At the HISS level, Ag5In2Sn2 [P-1] shows a density of electronic states g(E) within roughly 0.2 eV on either side of the Fermi level of 0.249 states/eV per atom.
At the DFT-LDA level, Sc2AsSe [R-3m, no. 166] shows a density of electronic states g(E) within roughly 0.2 eV on either side of the Fermi level of 0.438 states/eV per atom and a mean magnitude of the group velocity on the Fermi surface of 5.354 10⁵ m/s.
At the AM05 level, the (101) surface of Sr-Mg compound Sr3Mg2 [P4/mmm, no. 123] (12.3 Å thick layer) (remark: doubtful) shows a density of electronic states g(E) within roughly 0.2 eV on either side of the Fermi level of 0.862 states/eV per atom.
At the DFT (r2SCAN) level, a (010) film of AgInTiS3 (about 8 Å thick (on the ordered crystal's own axes), with Hg for the outermost In) shows a density of electronic states g(E) within roughly 0.2 eV on either side of the Fermi level of 0.332 states/eV per atom.
At the hybrid DFT (HSE06) level, HfZr3Sb2P2 (11-20) [P3m1, no. 156] (7.6 Å thick layer) shows a density of electronic states g(E) within roughly 0.2 eV on either side of the Fermi level of 0.405 states/eV per atom.
At the mBEEF level, the (110) surface of Y-Cu-Ga compound Y2CuGa [P4/mmm, no. 123] (7.3 Å thick layer) shows a density of electronic states g(E) within roughly 0.2 eV on either side of the Fermi level of 0.730 states/eV per atom.
At the r2SCAN+rVV10 level, the strontium platinum germanide SrPtGe3 [I4mm, no. 107] shows a density of electronic states g(E) within roughly 0.2 eV on either side of the Fermi level of 0.318 states/eV per atom.
According to DFT-LDA, Zr3Ti3SiAs2 (10-10) [P-62m, no. 189] (6.0 Å thick layer) has a density of electronic states g(E) within roughly 0.2 eV on either side of the Fermi level of 1.247 states/eV per atom.